We ran HSE06 on Ca2NiTa2O8 [C2/c] and found that its computed smallest direct gap is 5.15 eV and its bandgap calculated with spin–orbit coupling (SOC) is 4.78 eV.
When rhombohedral Sc$_2$Ag$_2$Zn$_{15}$ [R-3m] is calculated with r2SCAN, the intraband plasma frequency is 4.17 eV, the root-mean-square Fermi velocity is 5.33 ×10⁵ m/s, the ρ·λ is 16.3 ×10⁻¹⁶ Ω m², the lowest plasma frequency ω$_p$ is 3.78 eV, the maximum Drude plasma frequency is 4.86 eV and the ρ$_{0λ}$ along the best axis is 12.1 ×10⁻¹⁶ Ω m².
We ran r2SCAN+rVV10 shifted to the HSE06 gap on monoclinic C$_{12}$H$_6$Br$_4$O$_4$S [C2/c] and found that its optical absorption edge at 1 μm⁻¹ (direct transitions only) is 4.19 eV, its computed onset–gap separation (E$_{onset}$ − E$_{gap}$) is 0.14 eV, its optical absorption edge at 10 μm⁻¹ (direct transitions only) is 4.25 eV, its direct absorption coefficient at 589 nm is 0.00 per μm and its limiting efficiency of a 0.5-micrometre-thick solar cell based on the direct absorption spectrum is 0.0 %.
We ran r2SCAN on monoclinic Ba$_6$Ag$_2$N [P2$_1$/c] and found that its average Bader charge of Ba is 0.93 e, its average Bader charge of Ag is -1.75 e and its average Bader charge of N is -1.87 e.